First-principles data

r2SCAN gives NbWMo(100) (#107) (11.1 Å film) a surface energy γ of 3.64 J m⁻².